{"formula": "gaseous Co(SiCl3)(CO)3⁺", "case": "doublet, cation of: tricarbonyl(trichlorosilyl)cobalt", "xc": "ωB97X-D3(BJ)", "largest C-Co-Si angle [degrees]": 161}